Calculated properties

rev-vdW-DF2//r²SCAN+rVV10 run on initially bare amorphous InGaZnO4 surface after substitution of 2 Cl for each of 6.0 O atoms per nm², removal of one surface atom as InCl3(g), 1.16 nm^2 surface supercell (remark: not checked against measurements; a rebuilt layer, which a real surface needn't reach; an upper bound; one patch of a glass that a learned potential made) finished: ΔE_removal at the most favorable site found, with any ligands drawn from the surface = 0.96 eV
r²SCAN on HSE06 geometries run on β-silicon nitride, Si vacancy, charge -3, spin 1/2, about Cs symmetry, nucleus: N with 2 Si at 1.65 to 1.66 Å, with the most spin finished: ¹⁴N nuclear quadrupole coupling constant = 4.70 MHz, Voronoi spin population of the atom = 0.705 electrons
HSE06 on r²SCAN+rVV10 geometries run on B3 (zinc blende) Al0.75Sc0.25N containing 18.8 at.% substitutional Ca (cation-site basis) and 6.25% compensating V_N (N-site basis), stress-free, Al27Sc12Ca9N45 SQS supercell, one configuration (remark: not checked against measurements) finished: E − Ewz = 107.2 meV per formula unit
ωB97M-V//r²SCAN+rVV10 run on amorphous HfO2 with 6.7 OH per nm², (cyclopentadienyl)tris(dimethylamido)hafnium adsorbed on a full inhibitor layer of CF3COOH (bound by CF3COOH + OH* → C2O2F3* + H2O; 4.2 per nm²), 1.19 nm² cell (remark: not checked against measurements; one patch of a glass that a learned potential made) finished: adsorption energy for molecular (undissociated) adsorption, negative if favourable = -0.79 eV
PBEsol on r²SCAN+rVV10 geometries run on 2-cation-layer rutile (P42/mnm) TiO2(100) slab in vacuum, adsorbate-free (remark: not checked against measurements; the film left that phase as it relaxed, and what it became depends on the search) finished: slab energy in excess of the bulk crystal divided by the total area of both surfaces = 0.705 J/m², magnitude of the vacuum potential step across the slab = 0.00 eV
PBEsol ΔSCF on r²SCAN+rVV10 geometries run on clean, dimerized Si0.5Ge0.5(100) with p(2x2) dimer buckling, C atom (in C2H5; bonded to 3 H and C) of reacted AlEt3 (split into C4H10Al (on Ge) and C2H5 (on Si)), adsorbed at an areal density of 0.82/nm² (remark: not checked against measurements; one random arrangement of the alloy; other products may be lower) finished: C 1s XPS chemical shift vs. C bonded to 3 H and one C in gaseous triethylaluminium = -1.05 eV
HSE06-D3(BJ)//r²SCAN+rVV10 run on SrTiO3(001) (tetragonal phase, SrO termination, no adsorbates), etch step SF4(g) → F (on 2 Sr) + F (on 3 Sr and 1 Ti) + SF2 (on 2 O and 2 Sr) (SF4 breaking its S-F bond), 1.21 nm^2 surface supercell (remark: not checked against measurements) finished: ΔE from the separated reactants to the product = -4.77 eV
PBE0-D3(BJ)//ωB97X-D3(BJ) run on reactant complex for gas-phase oxidative addition of H2O to Ru(CO)4 to give RuH(OH)(CO)4, multiplicity = 1 (remark: not checked against measurements) finished: 298 K enthalpy referenced to the isolated reactants = -24.8 kJ mol⁻¹
PBE0-D3(BJ)//ωB97X-D3(BJ) run on gas-phase dissociative ionization e⁻ + Si(OH)(OMe)3 → Si(OMe)3⁺ + OH + 2 e⁻ (remark: not checked against measurements) finished: 0 K thermochemical limit for the reaction = 11.81 eV
HSE06 on r²SCAN geometries run on amorphous In-Ga-O with In:Ga = 1:2, O atom (bonded to 1 In and 2 Ga; 2.15 Å from the defect) at an O vacancy (charge +2; the missing O was bonded to 2 In and 2 Ga; nearest metals In at 2.1 Å, Ga at 2.4 Å, Ga at 2.5 Å, In at 2.5 Å and Ga at 3.6 Å) (remark: such values missed their lab check; a learned potential made the glass) finished: ¹⁷O C_Q = 6.41 MHz
DFT (LDA) run on wurtzite Al0.75Sc0.25N co-doped with Ca (2.08% of cation sites) and Si (2.08% of cation sites), stress-free, Al34Sc12SiCaN48 SQS supercell, one configuration, monodomain (remark: not checked against measurements) finished: piezoelectric modulus e33 = 2.38 C/m², piezoelectric modulus e31 = -0.74 C/m², piezoelectric modulus e15 = -0.33 C/m², e31,f = -2.11 C/m²
DFT-r2SCAN run on near-interface hydrogen interstitial in SiO2/Si(001) model 2, 7.3 Å into the Si from interface 1, bonded to 2 Si at charge +1, bonded to 1 Si at charge -1, Fermi level at the VBM of Si, against H2 molecules (remark: one site in one model; not checked against measurements) finished: formation energy of the +1 charge state = 1.05 eV, formation energy of the 0 charge state = 1.69 eV